Computed values

r²SCAN gives HfZr2 (space group P-6m2) (remark: doubtful: two programs disagree under PBEsol) a c-axis ρ_e-ph at 300 K of 49.54 μΩ-cm and an electron-phonon coupling constant λ of 0.600.